Simulation summary

[r²SCAN] Ga vacancy near the SiO2 interface on both polar faces of Al0.25Ga0.75N, 3.2 Å into the Al0.25Ga0.75N from interface 1, the metal face, (0001), of Al0.25Ga0.75N against SiO2, at a site bonded to 4 N, Fermi level at the VBM of Al0.25Ga0.75N, against α-Ga (remark: one site in one model; not converged with the cell's size; not checked against measurements): formation energy of the defect with charge q = -3 = 12.39 eV
[HISS] interstitial K near the Si4O5N2/Si(001) interface, 0.3 Å into the Si from interface 2, bonded to 1 H + 2 N + 6 O at charge +1, bonded to 1 H + 2 N + 2 O + 2 Si at charge -1, Fermi level at the VBM of Si, against bcc K (remark: one site in one model; its depth differs with its charge; a hybrid's energy for a metal is a doubtful reference; not checked against measurements): formation energy of the defect with charge q = +1 = -0.18 eV
[optB88-vdW//rev-vdW-DF2] SiH adsorbed on Co/Si-terminated CoSi2(110) (remark: the same calculation in rev-vdW-DF2 missed its lab check): reaction energy of formation from gaseous SiH4 and gaseous H2 = -0.62 eV
[HSE] substitutional Ga on an Hf site near the amorphous HfO2/amorphous InGaZn4O7 interface, 6.0 Å into the amorphous HfO2 from interface 2, at a site bonded to 6 O, Fermi level at the VBM of amorphous InGaZn4O7, against α-Ga and hcp Hf (remark: one site in one model; a hybrid's energy for a metal is a doubtful reference; not checked against measurements): formation energy of the defect with charge q = +2 = 4.80 eV, formation energy of the defect with charge q = +1 = 4.87 eV, formation energy of the defect with charge q = -1 = 8.39 eV
[optB88-vdW//rev-vdW-DF2] adsorbed H atom on Cl-precovered Mo(321), Cl precoverage 7.2 × 10¹⁴ cm⁻², periodic surface cell of 1.11 square nanometres (remark: the same calculation in rev-vdW-DF2 missed its lab check on clean surfaces): reaction energy of formation from gaseous H2 = -0.52 eV, adsorption energy penalty vs. the clean surface (positive = weaker binding) = 0.23 eV
[HSE] V_O in amorphous Sn-Zn-O (Sn:Zn = 2:1 at. ratio), average of 6 sites, O surrounded by 2 Sn + 1 Zn, Fermi level set to the CBM, referenced to ½O2 (remark: a learned potential made the glass; not checked against measurements): formation energy at charge +2 = 2.22 eV
[rev-vdW-DF2] Al(CH3)F/RuAl(110) with mixed Al/Ru termination (remark: this method missed its lab check; some starts fell apart, so it may be short-lived): formation energy relative to Al(s), CH4(g), HF(g) and H2(g) = -2.31 eV
[RPBE//rev-vdW-DF2] SiH3SiH2 on Si-terminated tetragonal MoSi2(112) with 16.9 preadsorbed F atoms per nm², periodic surface cell of 1.24 square nanometres (remark: the same calculation in rev-vdW-DF2 missed its lab check on clean surfaces; the surface itself rearranges; the layer rearranges into a higher form than its reference, and a lower one may exist; the layer has a lower arrangement that the search missed; may include a further rebuilding of the surface): reaction energy of formation from gaseous SiH4 and gaseous H2 = 1.45 eV, adsorption energy penalty vs. the clean surface (positive = weaker binding) = 1.82 eV
[r2SCAN+rVV10//rev-vdW-DF2] CH3C(O)2CHC(CH3)O adsorbed on the Ir(100) surface (remark: the same calculation in rev-vdW-DF2 missed its lab check): formation energy relative to CH4(g), H2O(g) and H2(g) = 4.48 eV
[HSE] H_i in the interface region of Al2O3 on In-terminated InP(001), 6.1 Å into the InP from interface 2, the lower cation-terminated (001) face of InP against Al2O3, bonded to 1 P at charge +1, bonded to 1 In at charge -1, Fermi level at the VBM of InP, against H2 molecules (remark: one site in one model; not checked against measurements): formation energy of the defect with charge q = +1 = 0.09 eV, formation energy of the defect with charge q = 0 = 1.61 eV
[HISS] interstitial O near the interface of amorphous HfO2 on amorphous In2O3, 2.3 Å into the amorphous In2O3 from interface 2, bonded to 1 In + 1 O at charge +2, bonded to 3 In at charge -2, Fermi level at the VBM of amorphous In2O3, against O2 molecules (remark: one site in one model; not converged with the cell's size; not checked against measurements): formation energy of the defect with charge q = +2 = -2.34 eV, formation energy of the defect with charge q = +1 = -0.79 eV
[optB88-vdW//rev-vdW-DF2] atomic C adsorbed on Al/Co-terminated CoAl(110) precovered with 6.6 CO per nm², periodic surface cell of 0.91 square nanometres (remark: the same calculation in rev-vdW-DF2 missed its lab check on clean surfaces; the layer rearranges into a higher form than its reference, and a lower one may exist): reaction energy of formation from gaseous CH4 and gaseous H2 = 2.06 eV, adsorption energy penalty vs. the clean surface (positive = weaker binding) = 0.54 eV
[r²SCAN] H_i near the a-La2O3/a-SiO2 interface, d = 3.5 Å from interface 2 into a-SiO2, bonding: 1 O (q = +1), 1 Si (q = -1), EF = VBM of a-La2O3, reference: molecular H2 (remark: one site in one model; includes a wider rearrangement of the stack; not checked against measurements): formation energy of the defect with charge q = +1 = -1.61 eV
[HISS] interstitial H in amorphous In-Sn oxide (In:Sn = 9:1), mean over sites, Fermi level at the conduction band minimum, against ½H2 (remark: a learned potential made the glass; not checked against measurements): formation energy at charge +1 = -0.91 eV, formation energy in charge state -1 (hydride configurations only for charge -1) = 1.35 eV
[HSE06+D3(BJ)] an O vacancy near the interface of amorphous HfO2 on monolayer WS2, 5.1 Å into the amorphous HfO2 from interface 2, at a site bonded to 3 Hf, Fermi level at the VBM of monolayer WS2, against O2 molecules (remark: one site in one model; not checked against measurements): formation energy of the defect with charge q = +1 = 4.49 eV, formation energy of the defect with charge q = 0 = 6.84 eV
[HISS] interstitial O near the interface of Al2O3 on GaN(0001), 0.2 Å into the amorphous Al2O3 from interface 2, the N face, (000-1), of GaN against Al2O3, bonded to 3 Al at charge 0, bonded to 4 Al at charge -2, Fermi level at the VBM of GaN, against O2 molecules (remark: one site in one model; its depth differs with its charge; not checked against measurements): formation energy of the defect with charge q = -2 = 4.51 eV